Relaxed structures from a DFT study of Fe on Al's site at the As core of the 30° Shockley partial in AlAs (F-43m)

They can include metastable forms and reference structures, such as a clean host or a free molecule. Learned potentials proposed many of the starting structures, and made any amorphous part.

The defect in the dipole's cell (Al287As288Fe, charge +1, net moment 4 μB), relaxed in r2SCAN:
576
Lattice="21.4726 -19.6914 0.9582 20.3661 19.6914 -0.876 0 0 16.0645" pbc="T T T"
As 12.513 9.417 -0.376
Al 14.85 10.229 -0.256
Al 28.768 10.236 -0.313
As 17.216 6.142 -0.204
As 24.184 6.133 -0.173
Al 19.541 6.952 -0.171
Al 26.493 6.951 -0.227
As 19.514 9.41 -0.187
As 26.464 9.405 -0.232
Al 21.834 10.224 -0.181
As 14.877 12.695 -0.234
Al 17.211 13.508 -0.158
Al 24.15 13.499 -0.176
As 21.943 2.855 -0.09
Al 17.285 3.687 -0.137
Al 24.251 3.677 -0.113
As 21.836 12.683 -0.147
As 17.277 15.97 -0.072
As 24.168 15.958 -0.097
Al 15.235 0.417 0.038
Al 22.066 0.4 0.033
Al 19.612 16.806 -0.046
As 12.989 -0.458 0.129
Al 26.906 -2.866 0.23
Al 12.999 -2.92 0.261
As 29.341 -6.955 0.385
As 10.745 -3.877 0.44
As 31.69 -3.603 0.378
Al 10.737 -6.296 0.453
Al 31.669 -6.093 0.477
As 8.401 -7.014 0.595
Al 6.099 -2.898 0.719
Al 34.046 -2.837 0.818
As 6.151 -0.427 0.861
Al 3.912 0.445 0.959
As 41.274 -0.421 1.057
Al 38.976 0.415 1.115
As 34.225 -0.383 1.203
As 4.237 2.888 1.206
Al 6.597 3.686 1.275
As 6.654 6.147 1.374
Al 34.56 3.764 1.47
As 34.588 6.207 1.507
Al 9.001 6.933 1.555
Al 11.346 10.26 1.61
As 11.44 2.821 1.666
As 32.249 3.029 1.65
As 13.707 6.14 1.71
Al 29.951 7.011 1.658
As 29.938 9.454 1.676
As 9.593 -0.607 1.786
Al 13.763 3.681 1.785
Al 27.712 3.69 1.836
As 20.706 6.133 1.845
As 27.66 6.147 1.774
Al 23.022 6.949 1.836
Al 16.038 6.955 1.79
As 16.022 9.416 1.765
As 22.992 9.405 1.824
Al 18.35 10.229 1.819
Al 25.305 10.219 1.784
As 25.298 12.675 1.816
As 18.456 2.861 1.894
As 25.416 2.859 1.899
Al 20.774 3.677 1.907
As 18.365 12.69 1.853
Al 20.689 13.509 1.871
Al 23.059 16.805 1.938
As 23.254 -0.423 2.044
As 30.102 -0.427 1.971
Al 25.555 0.404 2.014
As 20.739 15.97 1.957
As 16.303 -0.414 2.1
Al 11.786 0.408 2.059
Al 18.608 0.409 2.056
As 18.761 -16.816 2.2
Al 21.079 -15.984 2.164
As 21.145 -13.525 2.243
Al 21.139 -6.148 2.249
As 21.079 -3.692 2.179
Al 16.429 -2.871 2.201
Al 23.395 -2.877 2.185
Al 32.244 0.671 2.233
Al 16.533 -12.684 2.302
Al 23.469 -12.706 2.253
As 16.533 -10.231 2.327
As 23.492 -10.245 2.281
Al 18.847 -9.419 2.282
Al 25.82 -9.432 2.326
As 18.823 -6.962 2.265
As 25.813 -6.97 2.298
Al 14.179 -6.163 2.343
As 14.126 -3.705 2.293
As 28.1 -3.689 2.277
Al 30.425 -2.849 2.322
Al 28.141 -6.152 2.369
Al 9.556 -3.012 2.396
As 30.496 -10.279 2.469
Al 11.891 -9.445 2.457
As 11.876 -6.994 2.487
As 32.84 -6.95 2.515
Al 7.239 -6.207 2.615
Al 35.184 -6.166 2.723
As 7.25 -3.756 2.674
As 35.242 -3.701 2.807
Al 7.496 0.42 2.752
Al 37.598 -2.891 2.903
As 2.839 -0.422 2.974
Al 0.548 0.421 3.028
As 37.824 -0.434 3.106
Al 35.539 0.39 3.186
As 7.817 2.83 3.271
As 35.676 2.864 3.435
Al 33.433 7.004 3.534
Al 10.188 3.593 3.608
As 10.182 6.076 3.592
As 12.513 9.416 3.642
Al 31.126 3.836 3.681
As 31.103 6.262 3.663
Al 12.511 6.939 3.695
Al 28.778 10.245 3.701
As 14.943 2.857 3.833
As 28.878 2.867 3.835
As 17.211 6.134 3.813
As 24.19 6.136 3.842
Al 19.537 6.949 3.846
Al 26.498 6.961 3.787
As 19.515 9.409 3.829
As 26.47 9.416 3.782
Al 14.848 10.232 3.762
Al 21.836 10.227 3.835
As 14.869 12.7 3.786
Al 24.163 13.509 3.84
As 21.947 2.857 3.924
Al 17.275 3.676 3.884
Al 24.252 3.679 3.901
As 21.846 12.688 3.868
Al 17.204 13.508 3.863
As 24.216 15.974 3.916
Al 22.095 0.403 4.042
Al 28.97 0.397 3.992
As 17.26 15.97 3.956
Al 19.592 16.803 3.977
As 19.796 -0.419 4.057
As 26.683 -0.426 4.057
Al 15.084 0.409 4.077
As 22.222 -16.81 4.167
Al 17.614 -15.986 4.224
Al 24.554 -15.981 4.179
As 17.603 -3.695 4.206
As 24.575 -3.698 4.216
Al 19.91 -2.874 4.177
As 12.748 -0.429 4.192
As 17.671 -13.525 4.295
As 24.627 -13.522 4.265
Al 19.988 -12.702 4.259
Al 26.961 -12.709 4.33
As 20.002 -10.242 4.288
As 26.995 -10.244 4.347
Al 15.376 -9.425 4.346
Al 22.324 -9.426 4.286
As 15.353 -6.972 4.335
As 22.307 -6.967 4.266
Al 17.662 -6.151 4.274
Al 24.631 -6.156 4.292
Al 12.953 -2.884 4.294
Al 26.895 -2.875 4.252
As 13.068 -10.247 4.434
As 29.343 -6.951 4.401
As 31.704 -3.601 4.391
Al 29.33 -9.429 4.453
Al 10.688 -6.148 4.485
Al 31.674 -6.094 4.491
As 10.642 -3.66 4.495
As 8.394 -6.995 4.609
Al 6.172 -2.898 4.728
Al 34.079 -2.866 4.815
As 6.43 -0.432 4.826
Al 4.091 0.415 4.946
Al 32.253 0.672 4.962
As 41.214 -0.424 5.091
As 34.398 -0.438 5.209
Al 38.923 0.417 5.157
As 4.266 2.872 5.213
Al 6.613 3.679 5.275
As 6.663 6.142 5.379
Al 34.579 3.763 5.465
As 34.593 6.207 5.523
Al 9.004 6.934 5.565
Al 11.347 10.263 5.626
As 11.396 2.789 5.706
As 32.282 3.006 5.653
As 13.695 6.12 5.73
Al 29.946 7.018 5.691
As 29.937 9.459 5.697
Al 13.74 3.655 5.811
Al 27.705 3.694 5.829
As 27.656 6.15 5.789
Al 16.03 6.945 5.806
Al 23.023 6.948 5.849
As 16.019 9.408 5.779
As 22.991 9.404 5.839
Al 18.349 10.224 5.834
Al 25.305 10.215 5.801
As 25.294 12.669 5.836
As 18.462 2.862 5.907
As 25.41 2.859 5.915
Al 20.778 3.677 5.921
As 20.708 6.133 5.859
As 18.367 12.685 5.866
Al 20.691 13.508 5.884
Al 23.067 16.809 5.939
As 30.262 -0.373 5.983
Al 18.623 0.409 6.039
As 20.747 15.969 5.963
As 16.326 -0.421 6.054
As 23.237 -0.425 6.075
Al 25.532 0.404 6.051
As 18.748 -16.814 6.22
Al 21.069 -15.982 6.184
As 21.076 -3.693 6.201
Al 16.439 -2.877 6.204
Al 23.391 -2.879 6.205
As 21.14 -13.522 6.26
Al 16.536 -12.683 6.318
Al 23.464 -12.698 6.271
As 16.533 -10.23 6.348
As 23.492 -10.238 6.297
Al 18.847 -9.418 6.301
Al 25.821 -9.426 6.344
As 18.821 -6.962 6.286
As 25.82 -6.962 6.314
Al 14.186 -6.171 6.344
Al 21.138 -6.149 6.268
As 14.142 -3.715 6.276
As 28.121 -3.671 6.29
Al 30.449 -2.814 6.328
Al 11.657 0.39 6.273
Al 11.894 -9.454 6.444
As 11.884 -7.01 6.437
Al 28.149 -6.139 6.385
As 30.497 -10.279 6.483
As 32.838 -6.947 6.533
Al 7.235 -6.218 6.642
Al 9.535 -3.011 6.627
Al 35.18 -6.159 6.748
As 7.231 -3.772 6.726
As 35.228 -3.691 6.846
Al 37.583 -2.88 6.931
As 2.869 -0.415 6.922
Al 0.573 0.421 6.999
Al 7.367 0.44 6.965
As 37.756 -0.417 7.157
As 9.54 -0.606 7.256
Al 35.462 0.45 7.269
As 7.78 2.86 7.305
As 35.665 2.901 7.463
Al 33.428 7.008 7.55
Al 10.166 3.609 7.637
As 10.174 6.088 7.61
Al 31.114 3.762 7.674
As 31.114 6.209 7.671
Al 12.508 6.942 7.711
As 12.513 9.418 7.657
Al 28.768 10.237 7.719
As 14.966 2.859 7.845
As 28.852 2.887 7.843
As 17.217 6.142 7.828
Al 26.493 6.951 7.805
As 19.514 9.41 7.846
As 26.464 9.405 7.8
Al 14.85 10.229 7.776
As 14.877 12.695 7.799
Al 29.033 0.444 7.949
As 21.943 2.855 7.943
Al 17.285 3.687 7.895
Al 24.251 3.677 7.919
As 24.184 6.133 7.86
Al 19.541 6.952 7.861
Al 21.834 10.224 7.851
As 21.836 12.683 7.886
Al 17.212 13.508 7.876
Al 24.15 13.499 7.857
As 24.174 15.957 7.934
As 17.278 15.97 7.962
Al 19.613 16.805 7.99
As 19.759 -0.416 8.081
As 26.738 -0.413 8.052
Al 15.239 0.416 8.071
Al 22.066 0.4 8.066
As 22.23 -16.811 8.175
Al 17.614 -15.981 8.247
Al 24.562 -15.983 8.184
As 17.592 -3.69 8.226
As 24.584 -3.691 8.23
Al 19.902 -2.871 8.196
As 12.995 -0.461 8.158
As 17.672 -13.521 8.314
As 24.63 -13.524 8.272
Al 19.989 -12.7 8.278
Al 26.966 -12.718 8.341
As 20.006 -10.241 8.304
Al 22.326 -9.424 8.303
As 22.312 -6.965 8.282
Al 24.635 -6.151 8.307
Al 17.652 -6.148 8.292
Al 13.019 -2.925 8.304
Al 26.906 -2.866 8.262
As 26.996 -10.251 8.362
Al 15.366 -9.422 8.364
As 15.34 -6.967 8.355
As 29.341 -6.955 8.417
As 31.69 -3.602 8.41
As 13.05 -10.231 8.452
Al 29.33 -9.433 8.468
Al 10.746 -6.311 8.491
Al 31.669 -6.093 8.509
As 10.784 -3.9 8.487
As 8.403 -7.014 8.626
Al 6.107 -2.901 8.749
Al 34.046 -2.837 8.851
As 6.151 -0.429 8.889
Al 3.913 0.444 8.992
As 41.273 -0.421 9.091
Al 38.976 0.415 9.149
As 34.226 -0.383 9.235
As 4.237 2.887 9.238
Al 6.597 3.686 9.306
As 6.654 6.147 9.407
Al 34.56 3.764 9.503
As 34.588 6.207 9.54
Al 9 6.933 9.588
Al 11.346 10.26 9.643
As 11.44 2.818 9.697
As 32.249 3.029 9.683
As 13.707 6.139 9.742
Al 29.95 7.011 9.691
As 29.939 9.454 9.709
As 9.6 -0.622 9.788
Al 13.763 3.679 9.817
As 27.66 6.147 9.807
Al 16.038 6.955 9.822
As 16.022 9.416 9.797
Al 25.306 10.22 9.816
As 25.301 12.675 9.847
As 18.457 2.862 9.926
As 25.416 2.859 9.932
Al 20.774 3.678 9.939
Al 27.712 3.69 9.868
As 20.706 6.134 9.877
Al 23.022 6.949 9.868
As 22.993 9.406 9.856
Al 18.351 10.229 9.852
As 18.367 12.69 9.886
Al 20.691 13.509 9.904
As 30.102 -0.427 10.004
Al 25.555 0.404 10.047
As 20.747 15.97 9.991
Al 23.07 16.804 9.972
As 16.305 -0.415 10.134
As 23.254 -0.423 10.076
Al 11.786 0.403 10.086
Al 18.608 0.409 10.089
As 18.761 -16.815 10.232
Al 21.079 -15.984 10.197
As 21.079 -3.691 10.212
Al 16.443 -2.871 10.237
Al 23.395 -2.877 10.218
As 21.144 -13.525 10.276
Al 16.533 -12.684 10.335
Al 23.468 -12.706 10.286
As 23.492 -10.245 10.314
Al 18.847 -9.418 10.315
As 18.823 -6.962 10.297
As 25.812 -6.97 10.33
Al 21.14 -6.148 10.281
As 14.148 -3.709 10.327
As 28.099 -3.689 10.309
Al 32.244 0.671 10.264
As 16.532 -10.231 10.36
Al 25.819 -9.432 10.359
Al 14.183 -6.167 10.376
Al 28.14 -6.152 10.401
Al 9.579 -3.027 10.421
Al 30.425 -2.849 10.354
As 30.496 -10.279 10.502
Al 11.895 -9.452 10.492
As 11.884 -7.006 10.521
As 32.84 -6.95 10.547
Al 7.243 -6.206 10.647
As 7.264 -3.756 10.704
Al 35.184 -6.166 10.756
As 35.242 -3.701 10.839
Al 7.506 0.41 10.774
Al 37.598 -2.891 10.936
As 2.842 -0.422 11.008
As 37.824 -0.434 11.138
Al 0.55 0.42 11.061
Al 35.539 0.39 11.219
As 7.82 2.823 11.299
As 35.676 2.864 11.467
Al 10.188 3.59 11.639
As 10.182 6.074 11.624
Al 33.434 7.003 11.569
Al 31.126 3.836 11.713
As 31.103 6.263 11.696
Al 12.511 6.938 11.727
As 12.513 9.415 11.674
Al 28.779 10.248 11.733
As 17.211 6.133 11.845
Al 26.498 6.962 11.819
As 26.472 9.417 11.814
Al 14.848 10.232 11.794
As 14.87 12.699 11.819
As 14.942 2.855 11.864
As 28.878 2.867 11.867
Al 17.274 3.675 11.916
Al 24.252 3.68 11.933
As 24.19 6.137 11.874
Al 19.537 6.949 11.878
As 19.516 9.409 11.861
Al 21.837 10.228 11.868
As 21.85 12.69 11.901
Al 17.205 13.508 11.895
Al 24.168 13.511 11.872
Al 28.97 0.397 12.025
As 21.947 2.858 11.956
As 17.261 15.97 11.988
As 24.234 15.975 11.951
Al 19.594 16.802 12.008
As 19.797 -0.419 12.09
As 26.682 -0.426 12.089
Al 15.079 0.406 12.109
Al 22.095 0.404 12.075
As 22.223 -16.81 12.2
Al 24.555 -15.982 12.211
As 17.608 -3.695 12.243
As 24.574 -3.698 12.249
Al 19.914 -2.874 12.213
As 12.742 -0.434 12.223
Al 17.614 -15.986 12.256
As 17.671 -13.524 12.328
As 24.627 -13.523 12.297
Al 19.988 -12.702 12.292
As 20.002 -10.242 12.32
Al 22.323 -9.426 12.318
As 22.306 -6.967 12.298
Al 17.663 -6.151 12.307
Al 24.63 -6.156 12.324
Al 12.956 -2.891 12.314
Al 26.895 -2.875 12.285
Al 26.961 -12.71 12.363
As 26.995 -10.245 12.38
Al 15.377 -9.425 12.38
As 15.355 -6.973 12.37
As 29.343 -6.951 12.433
As 31.704 -3.601 12.423
As 13.07 -10.249 12.471
Al 29.33 -9.43 12.486
Al 10.693 -6.144 12.512
Al 31.673 -6.094 12.524
As 10.648 -3.66 12.53
As 8.398 -6.991 12.642
Al 6.2 -2.899 12.766
Al 34.078 -2.867 12.847
As 6.44 -0.432 12.857
Al 4.098 0.412 12.977
Al 32.252 0.672 12.995
As 41.215 -0.424 13.123
As 34.398 -0.438 13.241
Al 38.924 0.417 13.189
As 4.268 2.87 13.245
Al 6.617 3.673 13.305
As 6.664 6.138 13.411
Al 34.579 3.762 13.498
As 34.593 6.206 13.557
Al 9.005 6.933 13.597
As 11.392 2.781 13.738
As 32.282 3.006 13.685
Al 29.946 7.019 13.723
As 29.937 9.46 13.729
Al 11.347 10.262 13.658
Al 13.737 3.65 13.842
As 13.693 6.117 13.762
As 27.656 6.151 13.821
Al 16.029 6.943 13.838
As 16.018 9.406 13.811
Al 25.308 10.218 13.833
As 18.462 2.862 13.939
As 25.41 2.86 13.947
Al 27.705 3.695 13.861
As 20.708 6.134 13.892
Al 23.024 6.949 13.882
As 22.993 9.406 13.872
Al 18.348 10.223 13.866
As 18.368 12.685 13.897
As 25.299 12.674 13.869
Al 20.692 13.508 13.915
As 30.262 -0.373 14.015
Al 20.778 3.678 13.953
As 20.75 15.969 13.994
Al 23.07 16.809 13.968
As 16.323 -0.421 14.086
As 23.237 -0.425 14.107
Al 18.621 0.409 14.071
Al 25.532 0.405 14.083
Al 21.07 -15.982 14.216
As 21.076 -3.693 14.236
Al 16.435 -2.877 14.237
Al 23.392 -2.878 14.238
As 18.749 -16.814 14.252
As 21.14 -13.523 14.293
Al 23.464 -12.699 14.303
As 23.492 -10.239 14.329
Al 18.847 -9.418 14.334
As 18.821 -6.962 14.32
As 25.82 -6.962 14.346
Al 21.138 -6.149 14.301
As 14.136 -3.713 14.307
As 28.121 -3.671 14.322
Al 11.646 0.378 14.307
Al 16.536 -12.683 14.351
As 16.533 -10.23 14.382
Al 25.821 -9.426 14.377
Al 14.184 -6.169 14.377
Al 28.149 -6.139 14.417
Al 30.449 -2.814 14.361
As 30.497 -10.28 14.515
Al 11.894 -9.45 14.478
As 11.882 -7.005 14.47
As 32.838 -6.948 14.565
Fe 9.546 -2.987 14.618
Al 7.243 -6.21 14.676
Al 35.18 -6.159 14.78
As 7.264 -3.759 14.78
As 35.227 -3.691 14.878
Al 37.582 -2.88 14.962
As 2.872 -0.415 14.952
Al 0.575 0.421 15.03
Al 7.372 0.435 15.003
As 37.755 -0.417 15.189
As 9.537 -0.632 15.325
Al 35.461 0.45 15.302
As 7.782 2.857 15.338
As 35.665 2.9 15.496
As 10.174 6.086 15.642
Al 33.427 7.01 15.583
Al 10.167 3.607 15.67
Al 31.114 3.762 15.706
As 31.114 6.209 15.703
Al 12.508 6.941 15.743
As 14.965 2.86 15.878
As 28.852 2.888 15.875
Al 29.033 0.445 15.982
As 19.758 -0.416 16.113
As 26.738 -0.413 16.084
As 22.231 -16.811 16.206
Al 24.564 -15.984 16.215
Al 19.898 -2.871 16.229
Al 17.615 -15.981 16.279
As 17.673 -13.521 16.346
As 24.631 -13.524 16.304
Al 19.989 -12.701 16.31
As 20.006 -10.241 16.337
Al 22.326 -9.424 16.336
As 22.312 -6.965 16.314
Al 24.636 -6.151 16.339
Al 17.651 -6.147 16.325
As 17.587 -3.689 16.26
As 24.584 -3.692 16.262
Al 26.967 -12.72 16.372
As 26.997 -10.252 16.393
Al 15.365 -9.421 16.397
As 15.338 -6.965 16.388
As 13.049 -10.229 16.486
Al 29.33 -9.434 16.5
